Simulation summary

- α-cristobalite SiO2(101) with 4.9 single silanols per nm², band of the Si-O stretch of OH bonded to Hf and Si (one mode per cell) at the reacting site before the step O-HfI3* + NH3 → O-HfI2(NH2)* + HI (earlier: HfI4 binds at O-H and loses I as HI), 1.6 nm² cell: DFT-PBEsol (remark: not checked against measurements; less sure, as it couples to atoms that were held; rough, from few k-points) infrared intensity per cell, sum of the two in-plane polarizations 290 km/mol
- gaseous SbCl3(py), name: trichloro(pyridine)antimony: ωB97M-V without VV10//ωB97X-D3(BJ) (remark: not checked against measurements) average static electronic dipole polarizability 22.7 Å^3
- the first transition state in the aqueous cleavage of the Si-O bond of Si(OH)3-OB(OH)3⁻ (a cluster model of borosilicate glass) by H2PO4⁻, 3 further explicit waters, etchant at 1 mol/L, associative path; at this point: Si-O forms and H transfer: ωB97M-V/SMD//B3LYP-D4 (remark: continuum solvation is poor at so high a charge) WBI(Si–O_leaving) 0.63, IAO net charge q(Si) of the central atom 1.86 e, leaving-oxygen IAO charge -0.83 e, forming-bond Si–O Wiberg index 0.41
- α-Al2O3, osmium at the aluminum position, charge +1, spin 1, about C1 symmetry, nucleus: O with 3 Al at 1.85 to 2.00 Å and 1 Os at 1.99 Å, 1.99 Å from the atom with the most spin: DFT-HSE06 (remark: not fully relaxed) ¹⁷O A_iso -2.25 MHz, electron–nuclear dipolar coupling constant T for ¹⁷O (A∥ = A_iso + 2T) -4.79 MHz, Voronoi spin population of the atom 0.059 electrons, site-projected net spin of s character (PAW sphere) 0.001 electrons, integrated p spin density inside the atomic PAW sphere 0.031 electrons
- Rh (Fm-3m), randomly distributed substitutional In on Rh sites, defect-to-lattice-site ratio 2.9:100: DFT-PBEsol shortest In–In distance 2.83 angstrom, smallest separation between any indium atom and its nearest rhodium neighbour 2.66 angstrom, shortest Rh–Rh distance 2.60 angstrom
- HfO2 (Pca21), hydrogen-tantalum pair (H_i–Ta_Hf), charge -2, C1 symmetry, local vibrational mode: the 3rd highest of 3: DFT-r2SCAN harmonic wavenumber ν̃ 879 cm-1
- GaAs (F-43m), (111) surface, 19.6 Å slab, with a stepped cut in a cell of 8.02 × 8.02 Å at 60°: DFT-r2SCAN (remark: may depend on the slab's thickness; may be a surface state) smaller of the 2 distinct ionization energies 4.45 eV, highest of the 2 distinct vacuum-referenced ionization energies 4.81 eV
- amorphous In-Ga-Zn oxide (In:Ga:Zn = 2:1:2), O atom (bonded to 2 In and 1 Ga; 3.39 Å from the defect) at an O vacancy holding two H (charge +2; as one H on metal and a hydroxyl; the missing O was bonded to 1 In, 1 Ga and 1 Zn; nearest metals Ga at 1.7 Å, In at 2.3 Å, Zn at 2.4 Å, In at 3.3 Å and Zn at 3.4 Å): DFT-r2SCAN (remark: such values missed their lab check; a learned potential made the glass) ¹⁷O NMR quadrupolar coupling parameter C_Q 4.67 MHz, quadrupole asymmetry parameter η 0.79
- Ge diffusion along the coincidence interface between Cu (111) and the Ta-terminated (0001) face of WC-type TaN, 4:3 coincidence cell, rotation angle 30°, TaN strained by -0.6% and -0.6%: RPBE (remark: the same calculation in r2SCAN missed its lab check; an idealized interface; may depend on the cell's width) minimum activation energy over directions, referenced to bulk diffusion -0.80 eV, E_a,gb(min) − E_a,bulk + ΔE_seg -1.21 eV
- In-Ga-Zn oxide (amorphous, 2:3:1 metal atomic ratio), Ga atom (bonded to 5 O; to 4 O without the defect; 2.77 Å from the defect) at an O vacancy holding two H (charge +2; as one H on metal and a hydroxyl; the missing O was bonded to 1 In and 2 Ga; nearest metals Ga at 1.9 Å, In at 1.9 Å, Ga at 3.1 Å, Ga at 3.2 Å and Ga at 3.6 Å): LAK on r2SCAN geometries (remark: such values missed their lab check; a learned potential made the glass; includes a lasting rearrangement of the glass) ⁷¹Ga quadrupolar coupling constant C_Q -8.3 MHz
- amorphous In-Ga-Zn oxide (In:Ga:Zn = 4:1:1), O atom (bonded to 2 In, 1 Ga and 1 Zn; 3.49 Å from the defect) at an O vacancy holding one H (charge -1; as H on metal; the missing O was bonded to 2 In, 1 Ga and 1 Zn; nearest metals In at 1.7 Å, Ga at 1.8 Å, Zn at 2.3 Å, In at 2.5 Å and Zn at 3.8 Å): DFT-r2SCAN (remark: such values missed their lab check; a learned potential made the glass; metals trap two of the electrons, and in HSE06 such forms are almost never as stable as charge +1) ¹⁷O NMR quadrupolar coupling parameter C_Q 2.11 MHz, quadrupole asymmetry parameter η 0.67
- diamond cubic Si (Fd-3m), platinum-aluminum pair (Pt_Si–Al_Si), total magnetization (μB): 0 for q = +1, 1 for q = 0: DFT-r2SCAN (remark: such values missed their lab check) photoluminescence linewidth at 0 K for recombination of a conduction-band electron with the defect in charge state +1 0.05 eV, emission FWHM at 0 K for hole capture in charge state 0 0.08 eV